| Compound | Symmetry | Case | Theory | Remark | Result |
|---|---|---|---|---|---|
| amorphous InGaZnO4 with a low mass density of 4.75 g cm⁻³ | - | O atom (bonded to 2 In and 1 Ga; 3.46 Å from the defect) at interstitial H (charge +1; as a hydroxyl; nearest metals In at 2.6 Å, In at 2.6 Å, In at 3.0 Å, Ga at 3.0 Å and Zn at 3.3 Å) | r²SCAN | such values missed their lab check; a learned potential made the glass | ¹⁷O quadrupole coupling constant (C_Q) 5.80 MHz; quadrupolar asymmetry 0.11 |
| Ti(NH2)Cl on N/Ti-terminated TiN(100) | - | - | rev-vdW-DF2 | - | q_ads (Bader) -0.09 e; work-function difference between the surface with and without the adsorbate, one adsorbate per 1.07 nm² 0.23 eV; maximum harmonic vibrational wavenumber of the adsorbate 3439 cm-1 |
| gas-phase dissociative ionization e⁻ + 1-C4F8 → CF2CFCF2⁺ + CF3 + 2 e⁻ | - | parent molecule: octafluoro-1-butene | B2GP-PLYP-D3(BJ)//ωB97X-D3(BJ) | this method's mean absolute error is over its lab check's limit | 0 K thermochemical limit for the reaction 11.37 eV |
| gas-phase dissociative electron attachment e⁻ + MoCl4(NMe2) → MoCl4⁻ + NMe2 | - | - | ωB97M-V//ωB97X-D3(BJ) | not checked against measurements; far from the other functionals | 0 K thermochemical limit for the reaction -1.29 eV |
| amorphous ZrO2 | - | reaction Zr-O + H2O → Zr-OH + H-O of one molecule with one Zr-O bond, at one 2.02 Å bond picked as typical, with the attacked Zr bonded to 7 O, and the leaving O to 3 Zr at angles of 107° and 145° to the bond | r2SCAN on r2SCAN+rVV10 geometries | barely checked against measurements; a learned potential made the glass; other bonds change too; probably about 0.2 eV too low, to judge by coupled cluster on molecules; the search is unsure in glasses with a metal; includes the molecule's move from another atom, where it may react more easily; the attacked bond doesn't fully break | E_act with respect to the molecule's most favorable state next to the bond 0.81 eV |
| 4H-SiC | - | substitutional germanium impurity at the carbon site, 4H polytype, hexagonal (h) C site, charge +1, 1 unpaired electron | r²SCAN | rough, as its electronic state depends on the k-points | nearest-neighbor Ge–Si distance 2.18 Å; Ge–Si stretching force constant for the nearest Si atom 15.4 eV/Å²; interatomic distance r_Ge–Si (2nd nearest Si) 2.19 Å; bond-stretching force constant between germanium and its 2nd closest silicon atom 16.7 eV/Å²; d(Ge–Si) for the 3rd nearest Si atom 2.19 Å; Ge–Si stretching force constant for the 3rd nearest Si atom 13.5 eV/Å² |
| amorphous Si3N4 with 4.3 NH2 and 4.3 NH per 100 Å² of surface | - | reaction N-H* + Ru(cymene)(chd) → N-Ru(cymene)(chd·H)* (Ru(cymene)(chd) = (1,3-cyclohexadiene)(p-cymene)ruthenium) at a full inhibitor layer of acetic acid (bound by AcOH + NH2* → C2H3O2* + NH3; 4.3 per nm²), 1.16 nm² cell, gas at 10 Pa | transition-state theory on r2SCAN+rVV10 | not checked against measurements; a spectator ligand has slipped on or left its metal; its edge-sharing tetrahedra may be unusually reactive; one patch of a glass that a learned potential made; the slab has a lower form; with estimated vibrations | k_B T² d ln k/dT for the reaction from the adsorbed state at 250 °C 2.86 eV; log10 of the first-order pre-exponential factor for reaction of the adsorbed species in s⁻¹ at 250 °C 14.2; log10 of the forward rate constant from the adsorbed state (s⁻¹) at 250 °C -13.3; log10 k_r (reverse reaction, k_r in s⁻¹) at 250 °C 5.2; log10(r_fwd / s⁻¹) per site at 250 °C, reverse reaction neglected -20.0 |
| hydroxylated monoclinic HfO2(-111), with 2.3 terminal OH and 2.3 bridging OH per nm² | - | surface Hf atom (bonded to 6 O, and to Cl of the adsorbate; 1.6 Å below the adsorbate-free surface's top heavy atom) beside the adsorbed product of the step O-H* + HfCp2Cl2 → O-Hf(C5H5)2Cl* + HCl, coverage 0.76 per nm² | r2SCAN+rVV10 | the product may have lower forms | minimum Hf–O bond length 2.05 Å; longest Hf–O bond length 2.24 Å; substrate–adsorbate bond distance d(Hf–Cl) 2.77 Å |
| In at the Cu/TaN coincidence phase boundary, (111) plane of Cu against the N-terminated (0001) plane of WC-type TaN | - | substituting for Cu 0.8 Å from the interface plane, one solute atom per 0.66 nm², matched at 4:3 surface cells, rotated by 30°, TaN strained by -0.6% and -0.6% | r²SCAN | not checked against measurements; an idealized interface, with no sites tried inside the TaN | segregation energy relative to a substitutional site in bulk Cu (negative = favorable segregation) 0.22 eV |
| TiSi(210) surface reaction SiBrCl* → SiBr* + Cl* (Si-terminated slab, cell edges b < c < a) | - | - | r2SCAN+rVV10//rev-vdW-DF2 | the same calculation in rev-vdW-DF2 missed its lab check | energy barrier for the surface reaction from the adsorbed initial state 0.24 eV |
| one Ta atom on free-standing monolayer 1H-WSe2 with two Se vacancies, one in each face and as close as they can be | - | - | rev-vdW-DF2 on r2SCAN+rVV10 geometries | the same calculation in r2SCAN+rVV10 missed its lab check | maximum binding energy over all sites, relative to the free atom (positive = bound) 5.98 eV; relative energy of the permeation transition state (reference: isolated atom) -3.69 eV; most favourable site energy, adatom on the perfect sheet taken as zero -4.16 eV; energy change from an adatom on the pristine sheet to the transition state for crossing the sheet -1.87 eV |
| an isolated pair of neutral Zr and I atoms | - | lowest electronic state found, relative to the separate atoms | scalar-relativistic LDA | not checked against measurements | interaction energy ΔE_int at 1.4 Å 55.31 eV; interaction energy ΔE_int at 1.5 Å 37.06 eV; interaction energy ΔE_int at 1.6 Å 24.04 eV; interaction energy ΔE_int at 1.8 Å 8.279 eV; interaction energy ΔE_int at 2 Å 0.764 eV; interaction energy ΔE_int at 2.2 Å -2.633 eV |
| Si0.5Ge0.5(100)-(2×1) with one Cl per dimer atom, after substituting F for 1.6 Cl per nm² | - | reaction Cl(surface) + 1/2 F2(g) → F(surface) + 1/2 Cl2(g), 1.23 nm² cell | HSE06//r2SCAN+rVV10 | r2SCAN+rVV10 missed its lab check on metals; one random arrangement of the alloy | average reaction energy from zero to this coverage -2.13 eV |
| Si(111) with one H bonded to every outermost Si atom | - | etch step (*Si)GeH2F → *SiH + GeHF(g) (GeHF leaving), 1.15 nm² cell | r2SCAN+rVV10 | other bonds change too | ZPVE correction to the reaction energy to the isolated products -0.09 eV |
| clean (0001) facet of Ru | - | reaction HfCl4 → HfCl3* + Cl* at a full inhibitor layer of trichloro(propyl)silane (bound by Si(nPr)Cl3 → SiC3H7Cl* + 2 Cl*; 1.3 per nm²), 1.57 nm² cell, gas at 10 Pa | transition-state theory on optB88-vdW//r2SCAN+rVV10 | not checked against measurements; a higher saddle may lie on the way; the inhibitors move aside, over an unknown barrier; with estimated vibrations | k_B T² d ln k/dT for the reaction from the adsorbed state at 250 °C 0.43 eV; log10 of the forward rate constant from the adsorbed state (s⁻¹) at 250 °C 8.9; log10 k_r (reverse reaction, k_r in s⁻¹) at 250 °C 5.3; log10(r_fwd / s⁻¹) per site at 250 °C, reverse reaction neglected 4.1 |
| 5-fold site on the ScF3(100) surface | - | reaction ScBr* + 2 F* → Sc vacancy + ScF2Br(g) at a top Sc atom (originally bonded to 5 F), 1.62 nm² cell | rev-vdW-DF2//r2SCAN+rVV10 | not checked against measurements; the vacancy's form may be peculiar to r2SCAN+rVV10 | desorption energy of the volatile etch product 5.10 eV |
| B-Nb2O5 | C2/c | Ca on Nb's site | HSE06 | this charge state isn't settled | nearest-neighbor Ca-O distance (charge state -1) 2.14 Å; displacement of Ca from the lattice site in charge state -1 0.32 Å; nearest-neighbor Ca-O distance (charge state -2) 2.19 Å; displacement of Ca from the lattice site in charge state -2 0.16 Å; nearest-neighbor Ca-O distance (charge state -3) 2.16 Å; displacement of Ca from the lattice site in charge state -3 0.10 Å |
| adsorbed Al monomer on clean TaN(100) (cubic, distorted) | - | - | transition-state theory on rev-vdW-DF2 | the same calculation in r2SCAN+rVV10 missed its lab check on barriers; a soft, vacancy-free slab, unlike the real crystal | adatom hop rate per path along the second-easiest diffusion direction at 25 °C 29 s⁻¹; adatom hop rate per path along the second-easiest diffusion direction at 100 °C 5000 s⁻¹; adatom hop rate per path along the second-easiest diffusion direction at 250 °C 1.8e+06 s⁻¹; adatom hop rate per path along the second-easiest diffusion direction at 400 °C 4.6e+07 s⁻¹ |
| substrate-free HfO2 film 6 cation layers thick, cut parallel to the (101) plane of the tetragonal P42/nmc crystal | - | indexed on a 3.6 × 3.6 × 5.2 Å cell, bare, doped with 1 Nb for Hf and 1 N for O per 45 Å² cell, dopants in the outermost cation layer | r2SCAN+rVV10 | not checked against measurements; the doped film is only metastable; the k-mesh can miss a band edge | ionisation energy at the face closer to the dopants 6.82 eV; ionisation potential of the surface furthest from the dopants 6.91 eV; depth of the conduction band minimum below the vacuum level of the face near the dopants 2.73 eV; electron affinity (E_vac − E_C), far face 2.82 eV; calculated band-gap energy (counting any surface states) 4.09 eV |
| gas-phase dissociative ionization e⁻ + SiMeCl3 → SiMeCl2⁺ + Cl + 2 e⁻ | - | - | CCSD(T)//ωB97X-D3(BJ) | not checked against measurements | 0 K thermochemical limit for the reaction 12.06 eV |
| the gas-phase dissociative electron attachment e⁻ + BiI3 → BiI2 + I⁻ | - | - | PBE0-D3(BJ)//ωB97X-D3(BJ) | not checked against measurements | 0 K thermochemical limit for the reaction -0.99 eV |
| wurtzite AlN alloyed with Lu at 33.3% of the cation sites | - | stress-free, one quasi-random Al32Lu16N48 cell, lowest unconstrained path found for polarization reversal in 48 formula units | r2SCAN+rVV10 | not checked against measurements | energy barrier for polarization reversal 52.2 meV per formula unit |
| bare W(110) | - | reaction Mo(NMe2)4 → Mo(NMe2)3* + NMe2* (Mo(NMe2)4 = tetrakis(dimethylamido)molybdenum) at a full inhibitor layer of (dimethylamino)trimethylsilane (bound by SiMe3(NMe2) → SiC5H14N* + ½ H2; 2.0 per nm²), 1.48 nm² cell | r2SCAN+rVV10 | not checked against measurements; the inhibitors move aside, over an unknown barrier | ΔE‡ relative to the separated reactants 1.75 eV; activation barrier from the adsorbed state 2.34 eV; ΔE‡ shift of the TS level by the inhibitor (inhibited − uninhibited, best site on each) 6.56 eV |
| the gas-phase dissociative electron attachment e⁻ + SiH2(AsH3) → SiH(AsH3)⁻ + H | - | - | B2GP-PLYP-D3(BJ)//ωB97X-D3(BJ) | not checked against measurements; a ground state's spin is unsure | 0 K thermochemical limit for the reaction 2.51 eV |
| gaseous Ru(NMe2)2 | - | name: bis(dimethylamido)ruthenium | B2GP-PLYP-D3(BJ)//ωB97X-D3(BJ) | not checked against measurements; a ground state's spin is unsure | adiabatic electron affinity E_ea 0.85 eV; vertical detachment energy (VDE) of the anion 1.24 eV |
| chd adsorbed on Al-terminated RuAl(100) | - | chd: 1,3-cyclohexadiene | rev-vdW-DF2 | - | adsorption zero-point energy difference, adsorbed minus free state -0.01 eV; q_ads (Bader) -1.58 e; work-function difference between the surface with and without the adsorbate, one adsorbate per 1.07 nm² 0.11 eV; maximum harmonic vibrational wavenumber of the adsorbate 3046 cm-1 |
| clean Si-Co-Si trilayer-terminated CoSi2(111) | - | surface Co atom (bonded to 7 Si, and to Cl and Ti of the adsorbate; 0.4 Å below the adsorbate-free surface's top heavy atom) beside reacted TiCl4 (split into Cl3Ti (on Co and Si) and Cl (on Co and Si)), coverage 0.91 per nm² | r2SCAN ΔSCF on r2SCAN+rVV10 geometries | its lab check passed, but had no case like this; other products may be lower | Co 2p3/2 core-level shift with respect to the substrate line -0.09 eV; Co 2p3/2 core-level shift excluding final-state screening, relative to the same line of the substrate 0.14 eV; relaxation contribution to the Co 2p3/2 chemical shift with respect to the substrate peak -0.23 eV |
| beta-Ga2O3 | - | substitutional beryllium impurity at the gallium site, tetrahedral Ga site, charge -1 | r²SCAN | - | off-centre shift of beryllium relative to the lattice site 0.08 Å |
| H atom in an interstitial position near the boundary between orthorhombic Hf0.5Zr0.5O2(100) and amorphous SiO2 | - | 2.8 Å into the amorphous SiO2 from interface 2, bonded to 1 O at charge +1, bonded to 1 Si + 1 Zr at charge -1, Fermi level at the VBM of orthorhombic Hf0.5Zr0.5O2, against H2 molecules | HISS | one site in one model; its depth differs with its charge; not checked against measurements | ΔH_f (q = +1) -3.44 eV; ΔH_f (q = -1) 5.29 eV |
| Si on Zr's site in a stack of orthorhombic Hf0.5Zr0.5O2 between W(001) electrodes with 6.0 more O per nm² | - | 3.5 Å from the electrode's outer plane at interface 1, in the orthorhombic Hf0.5Zr0.5O2, at a site bonded to 7 O, 7.5×10¹³ per cm² | HSE06 | one site in one model; the defect moves or rebonds away from this site; includes a wider rearrangement of the stack; a hybrid's energy for a metal is a doubtful reference; not checked against measurements | formation energy E_f with E_F set by the electrode (Si and hcp Zr references) 3.64 eV |
| theta-Al2O3 | - | aluminum monovacancy, charge +1, spin 1, on the Al site with 4 O at a mean 1.77 Å, about C1 symmetry, nucleus: O with 3 Al at 1.76 to 1.84 Å, 7.72 Å from the atom with the most spin | r2SCAN on HSE06 geometries | the state is in doubt; in a test radical the isotropic part was over 25% off the all-electron value | ¹⁷O A_iso -3.95 MHz; A_dip(¹⁷O) (A∥ = A_iso + 2A_dip) -2.62 MHz |
| the gas-phase reaction dmbd → CH3C(CH2)C(CH2)CH2 + H | - | dmbd: 2,3-dimethylbutadiene | r2SCAN+rVV10//PBE0-D3(BJ) | not checked against measurements | reaction enthalpy Δ_rH at T = 298 K 355.8 kJ/mol |